Compound & Space group & System & Method & Remark & Result \\
\hline
Au₄In₇Sb & Amm2, no. 38 & - & LAK & - & cell volume per atom 26 Å³ per atom \\
Fe₂OS & R3̄m, no. 166 & lattice fixed to that of Co₂OS & PBE & doubtful & D(E) averaged from about 0.2 eV below to about 0.2 eV above E_F 0.507 states/eV per atom \\
Sr₂NiMoSe₆ & Fm3̄m, no. 225 & - & PBEsol & - & magnetic moment 0.1 μB per atom \\
Sn & P4/nmm, no. 129 & uniaxial strain ε = -1% along [001] & LAK & - & D(E) averaged from about 0.4 eV below to about 0.4 eV above E_F 0.576 states/eV per atom; highest phonon frequency at q = 0 for the cell used in the calculation 92.16 1/cm; uniaxial stress σ (positive in tension) -1.107 GPa \\